TlAl3Te5 (space group P213) by DFT-r2SCAN => density ρ 5.24 g cm⁻³, ΔE vs. competing phases 68 meV/atom, cohesive energy E$_{c}$ 3.19 eV atom⁻¹
GaAgTl$_{4}$Te$_{4}$ (space group C2) by DFT-r2SCAN => density ρ 7.36 g cm⁻³, ΔE vs. competing phases 30 meV/atom, cohesive energy E$_{c}$ 2.65 eV atom⁻¹
Ca2HBr2F (space group P42/nmc) by r2SCAN+rVV10 => density ρ 3.68 g cm⁻³, ΔE vs. competing phases 7 meV/atom, cohesive energy E$_{c}$ 4.20 eV atom⁻¹
ThPo$_{4}$Te (space group Cmcm) by r2SCAN+D4 => density ρ 7.95 g cm⁻³, ΔE vs. competing phases 69 meV/atom, electronic density of states at the Fermi level N(E$_{F}$) 0.01 per eV per atom